First-principles data

With r²SCAN, we obtain for Cr$_2$GeO$_5$ (C2/c) a bulk elastic modulus of 209 GPa. With r²SCAN, we obtain for Hf6CrMn3Ga2N2 (Ima2) a bulk elastic modulus of 141 GPa.